DFT-PBEsol gives ordered Mg₀.₅Cd₀.₅Se (Pmmn) a mean atomic volume of 21.4 Å^3/atom.
HISS predicts that Nb2PtAl3 (Cmmm) has an electronic density of states near the Fermi level (within about 0.2 eV) of 0.259 states/eV per atom.
DFT-r2SCAN gives CaGa₂O₄ (P2₁/m) an average electron effective mass of 0.35 m_0.
PET-OMat-S (machine-learned potential) predicts that ZrTiTa₂Mo₆ (Amm2) has a mean atomic volume of 16.8 Å^3/atom.
PET-OMat-S (machine-learned potential) gives ordered Ba₀.₈Sr₀.₂Te (R3̄m) an E_form of -1.78 eV/atom.
DFT-r2SCAN predicts that MoGe (P2₁3) has an electronic density of states near the Fermi level (within about 0.2 eV) of 0.686 states/eV per atom.
HISS+SOC predicts that YHfGe (P4/nmm) has an electronic density of states near the Fermi level (within about 0.2 eV) of 0.497 states/eV per atom.
DFT-r2SCAN gives WV₂Si₆ (C222) a density ρ of 6.535 g/cm³, a mean nearest-neighbour distance of 2.475 Å, an a-axis length of 4.582 Å, a b of 7.910 Å, a c lattice constant of 6.369 Å and a ⟨d⟩ from the V site to its 10 NNs of 2.582 Å.
rev-vdW-DF2 predicts that WSSe (R3m) (+0.5% isotropic strain within the (0001) plane) has an E_strain of 0.751 meV per atom and a mean in-plane stress (negative in compression) of 1.248 GPa.
DFT-HSE06 predicts that Co₂Ni₃Ag (P4/mmm) (+1.5% (001) biaxial strain, out-of-plane dimension fixed) has a total magnetic moment per atom of 1.13 μB/atom.
DFT-PBEsol gives BaHfS₃ (C2/m) a mean atomic volume of 24.5 Å^3/atom.
DFT-PBEsol predicts that Ti₂Rh₄SiGe (Cmmm) (+0.75% isotropic strain within the (001) plane) has a mean atomic volume of 13.8 Å^3/atom.
PET-OMAD-S (machine-learned potential) predicts that Ta2GaSi (R3m) (remark: doubtful: it relaxed to a cell whose proportions differ from the given one's by over 8%) has a mean atomic volume of 17.3 Å^3/atom.
r2SCAN+D3(BJ) predicts that SnBrI₃ (P2₁) has a G_Hill of 2.79 GPa, an isotropic Young's modulus in the Voigt–Reuss–Hill (VRH) scheme of 7.13 GPa and a Poisson's ratio (Voigt–Reuss–Hill average) of 0.277.
DFT-HSE06 predicts that CsCoS₂ (Immm) (uniaxial [001] strain of -2.4%) has a mean atomic volume of 30.1 Å^3/atom.
DFT-HSE06 gives NaGeO₆I (P312) (remark: doubtful) a hole effective mass (harmonic mean over directions) of 6.768 m_0.
SevenNet-0 (machine-learned potential) predicts that WVN (C2/m) has an E_form of -0.52 eV/atom.
DFT-r2SCAN predicts that chalcopyrite AgAlS₂ has a highest Γ-point phonon frequency of the simulation cell of 440.8 cm-1.
DFT-r2SCAN predicts that CaLaAu4 (Imm2) has a calculated energy gap of 0.00 eV.
DFT-r2SCAN predicts that M'-type GdTaO₄ (+2% (001) biaxial strain, out-of-plane dimension fixed) has a lowest zone-centre optic mode frequency (negative when imaginary) of 93.33 cm-1.
DFT-PBEsol gives TlAg₂InCl₆ (R3̄) a calculated energy gap of 2.18 eV.
DFT-PBEsol gives LuAuSSe (R3̄m) an average electron effective mass of 0.20 m_0.
DFT-r2SCAN gives KLuSe2 (P-3m1) (+1% biaxial strain in the (10-10) plane) an E_strain of 1.509 meV per atom and a mean in-plane stress (negative in compression) of 0.844 GPa.
TPSS gives Cd₂HgS₂Te (Imm2) a mean atomic volume of 29.4 Å^3/atom.